Computed values

compound  symmetry  method  remark  result  expt.
TlMnCl3  Pnma  r2SCAN+U+rVV10  the magnetic order is undecided  maximum local moment m$_{max}$ 4.44 Bohr magnetons; volume magnetization μ$_{0M}$ 0.00 T; energy by which FM order is favored over the best competing order 0.0 meV per magnetic atom  TlMnCl3 (phase not stated): ordered moment 4.7 μB (for Mn, 4.2 K, neutron diffraction)
CoWCl5  Cmme  r2SCAN+U+rVV10  -  maximum local moment m$_{max}$ 2.58 Bohr magnetons; volume magnetization μ$_{0M}$ 0.00 T; energy by which FM order is favored over the best competing order -218.6 meV per magnetic atom  -
MgCoMnF$_6$  Cmmm  r2SCAN+U  -  maximum local moment m$_{max}$ 4.25 Bohr magnetons; volume magnetization μ$_{0M}$ 0.54 T; energy by which FM order is favored over the best competing order -11 meV per magnetic atom  -
LiMn$_2$NS  P4/mmm  r2SCAN meta-GGA  -  maximum local moment m$_{max}$ 3.67 Bohr magnetons; volume magnetization μ$_{0M}$ 0.00 T; energy by which FM order is favored over the best competing order -364 meV per magnetic atom  -
UTi$_2$O$_6$  C2/m  DFT (PBE)  -  maximum local moment m$_{max}$ 1.46 Bohr magnetons; volume magnetization μ$_{0M}$ 0.21 T; absolute DOS spin polarization at E$_F$ 100 %; energy by which FM order is favored over the best competing order 15 meV per magnetic atom  -
Na$_2$MnO$_2$  P$\bar{1}$  r2SCAN meta-GGA  -  maximum local moment m$_{max}$ 3.67 Bohr magnetons; volume magnetization μ$_{0M}$ 0.00 T  -
NaFe$_3$O$_5$  Pnnm  r2SCAN+U  -  maximum local moment m$_{max}$ 3.95 Bohr magnetons; volume magnetization μ$_{0M}$ 0.00 T; energy by which FM order is favored over the best competing order -188 meV per magnetic atom  -
HgMn3Te4  I-42m  r2SCAN+rVV10  -  maximum local moment m$_{max}$ 4.34 Bohr magnetons; volume magnetization μ$_{0M}$ 0.00 T; energy by which FM order is favored over the best competing order -84 meV per magnetic atom  -